Ca6As2PI3 in C2/m / r2SCAN+rVV10 / ΔE(VB1–VB2): 0.00 eV
ReCa2NaO6 in P21/c / r2SCAN / ΔE(VB1–VB2): 0.00 eV
BC9N2Br2Cl5F2 in P-1 / r2SCAN+rVV10 / ΔE(VB1–VB2): 0.08 eV
In3YBr6 in P21/c / r2SCAN+rVV10 / ΔE(VB1–VB2): 0.00 eV
LaNdAl2O6 in Imm2 / r2SCAN / ΔE(VB1–VB2): 0.02 eV
YRb2F5 in Pnma / r2SCAN / ΔE(VB1–VB2): 0.00 eV
InLi3H6 in P21/c / r2SCAN / ΔE(VB1–VB2): 0.37 eV
Sc2I2Cl in C2/m / r2SCAN+rVV10 / ΔE(VB1–VB2): 0.20 eV
IrSeBr in P3m1 / r2SCAN+rVV10 / ΔE(VB1–VB2): 0.81 eV
GaBa3Se4Cl in Pnma / r2SCAN+rVV10 / ΔE(VB1–VB2): 0.00 eV
GaK2F5 in C2/m / r2SCAN / ΔE(VB1–VB2): 0.00 eV
PbRaSi2O6 in Cmcm / r2SCAN / ΔE(VB1–VB2): 0.00 eV
Li3Tl(NO3)4 in R32 / r2SCAN / ΔE(VB1–VB2): 0.05 eV
AlCsP2Se3S4 in C2 / r2SCAN+rVV10 / ΔE(VB1–VB2): 0.14 eV
Sr3ScB3O9 in R-3 / r2SCAN / ΔE(VB1–VB2): 0.00 eV
Ca(ClO4)2·4H2O in P-1 / r2SCAN+rVV10 / ΔE(VB1–VB2): 0.03 eV
Be2CsH5 in P4132 / r2SCAN / ΔE(VB1–VB2): 0.02 eV
GaH4Br in P1 / r2SCAN+rVV10 / ΔE(VB1–VB2): 1.27 eV
SrPtB2O6 in R-3 / r2SCAN / ΔE(VB1–VB2): 0.19 eV
Ca6Ge2O in P21/c / r2SCAN / ΔE(VB1–VB2): 0.00 eV
Cu3Ca6N5 in P42mc / r2SCAN / ΔE(VB1–VB2): 0.00 eV
CsCdN3O6 in R3 / r2SCAN / ΔE(VB1–VB2): 0.00 eV
CsKZn2Sb2 in P-3m1 / r2SCAN+rVV10 / ΔE(VB1–VB2): 0.00 eV
In2Ca5P6 in Pbam / r2SCAN / ΔE(VB1–VB2): 0.00 eV
Nd2CaPo4 in P2/m / r2SCAN+rVV10 / ΔE(VB1–VB2): 0.00 eV
Bi2TlCl7 in P-1 / r2SCAN+rVV10 / ΔE(VB1–VB2): 0.11 eV
Tb2SiI2 in P-3m1 / r2SCAN+rVV10 / ΔE(VB1–VB2): 0.00 eV
La2NiSiI2 in P3m1 / r2SCAN+rVV10 / ΔE(VB1–VB2): 0.00 eV
WZnSrBaO6 in F-43m / r2SCAN / ΔE(VB1–VB2): 0.00 eV
TlSr2Nb3O10 in P4/mmm / r2SCAN / ΔE(VB1–VB2): 0.00 eV
PdNaCsAs2 in Cmcm / r2SCAN+rVV10 / ΔE(VB1–VB2): 0.69 eV
Ca2Cs3I2Cl5 in I4/mmm / r2SCAN+rVV10 / ΔE(VB1–VB2): 0.00 eV